PBE run on NaAlGe (sodium aluminum germanide) in #129, (100) surface, 6.3 Å slab finished: surface energy per unit area = 0.60 J m-2